We ran TM on Ca2ScBiO6 (space group Fm-3m) and found that its hole mass (harmonic mean over directions) is 1.198 m_e.